Compound & Symmetry & System & Theory & Result \\
\hline
AuIn & No. 62 & - & r²SCAN & B$_0$ 85 GPa \\
Rb$_{16}$NiFe$_{15}$F$_{48}$ & No. 69 & - & r²SCAN+U & magnetic moment 0.0 μ_B/atom \\
Cr$_3$BO$_6$ & No. 62 & - & HSE & calculated direct band gap 4.26 eV \\
Al$_2$SeO$_6$ & No. 58 & - & the study of doping limits (r²SCAN, against HSE06's band edges) & p-type Fermi-level pinning energy above the valence-band maximum 0.64 eV \\
Cs(NO$_3$)$_2$ & No. 15 & - & HSE & calculated direct band gap 0.24 eV \\
GdZn$_3$ & No. 62 & (131) surface & r²SCAN & work function φ 3.8 eV \\
Ca$_2$ZrO$_4$ & No. 55 & point defect $\mathrm{Y_{Ca}}$ & r²SCAN, against HSE06's band edges & donor energy level below the bottom of the conduction band 0.59 eV; ionisation energy of the defect's deepest level with respect to the closer band edge 0.59 eV \\
Sc$_2$IrO$_6$ & No. 150 & - & r²SCAN & E$_{form}$ -2.4 eV per atom \\